formula & space group & method & remark & result \\
\hline
Fe₅MoGe₂ & No. 115 & DFT (PBEsol) & doubtful: two programs disagree under PBEsol & ΔH_mix relative to Fe₃Ge (Pm-3n) and Mo₃Ge (Pm-3n) 76.62 meV per atom \\
La₂CdSi & No. 47 & DFT (PBEsol) & - & E_f -0.47 eV/atom \\